Calculated properties

crystal, symmetry, theory, transverse sound velocity vt of the polycrystalline aggregate [km s⁻¹], θD from the mean sound velocity [K]
ordered AlAs₀.₅Sb₀.₅, P4̄m2, DFT-PBE, 2.996, 329.6
YLuNi2Sb2, P-4m2, DFT-PBEsol, 2.746, 333.3
Ca₃MgS₄, Pm3̄m, PET-OMAD-S (machine-learned potential), 3.981, 473.5
ordered KLiTe₀.₇₅S₀.₂₅, I4mm, DFT-PBEsol, 2.077, 227.7